Within r²SCAN+D4, GaSeI [P3m1] is found to have an atomic volume of 30.3 Å^3/atom.

ordered Mg0.25Cd0.75Se [P-43m] (start: r²SCAN) was studied in derived from G0W0 from r²SCAN, where its calculated absolute difference between the G0W0 band gap and 2.3 eV equals 0.14 eV.